Computed values

crystal & symmetry & case & method & remark & result \\
\hline
KHfF$_{5}$ & #71 & - & SG4 & - & direction-averaged optical dielectric constant 1.888; long-wavelength refractive index n$_{∞}$ averaged over polarisation directions 1.374 \\
Ca2ScAuO6 & Fm-3m & - & LDA & - & direction-averaged optical dielectric constant 5.809; long-wavelength refractive index n$_{∞}$ averaged over polarisation directions 2.410; double refraction (n$_{e}$ − n$_{o}$) 0.000 \\
KNaGe$_{2}$H$_{6}$ & #6 & - & r2SCAN+D3(BJ) & - & direction-averaged optical dielectric constant 3.666; long-wavelength refractive index n$_{∞}$ averaged over polarisation directions 1.915 \\
HfTi$_{3}$Si$_{2}$C$_{6}$ & #156 & under biaxial strain of +1.5% in the (0001) plane & PBEsol & doubtful & direction-averaged optical dielectric constant 16.24; long-wavelength refractive index n$_{∞}$ averaged over polarisation directions 4.030 \\
RbCsAg$_{3}$AuAs$_{2}$ & #8 & - & r²SCAN & doubtful & direction-averaged optical dielectric constant 8.469; long-wavelength refractive index n$_{∞}$ averaged over polarisation directions 2.910 \\
Rb$_{2}$AsOF$_{5}$ & #107 & - & r2SCAN+D4 & - & direction-averaged optical dielectric constant 2.061; long-wavelength refractive index n$_{∞}$ averaged over polarisation directions 1.436; double refraction (n$_{e}$ − n$_{o}$) 0.013 \\
RbAgZnSe$_{2}$ & #67 & - & PBEsol & - & direction-averaged optical dielectric constant 5.796; long-wavelength refractive index n$_{∞}$ averaged over polarisation directions 2.408 \\
SrCaRuH$_{6}$ & #216 & - & r²SCAN & - & direction-averaged optical dielectric constant 4.157; long-wavelength refractive index n$_{∞}$ averaged over polarisation directions 2.039; double refraction (n$_{e}$ − n$_{o}$) 0.000 \\
Sr$_{2}$As$_{2}$O$_{2}$Se$_{3}$ & #12 & - & r2SCAN+D3(BJ) & doubtful & direction-averaged optical dielectric constant 10.83; long-wavelength refractive index n$_{∞}$ averaged over polarisation directions 3.290 \\
LiNbO3-type ZnSnO3 & R3c & - & AK13 & - & direction-averaged optical dielectric constant 4.038; long-wavelength refractive index n$_{∞}$ averaged over polarisation directions 2.010 \\
Rb$_{2}$AgBi & #63 & - & PBEsol & doubtful & direction-averaged optical dielectric constant 8.011; long-wavelength refractive index n$_{∞}$ averaged over polarisation directions 2.830 \\
monoclinic CsTaOBr2Cl2 & C2 & - & r2SCAN+D3(BJ)-ATM & - & direction-averaged optical dielectric constant 3.620; long-wavelength refractive index n$_{∞}$ averaged over polarisation directions 1.903 \\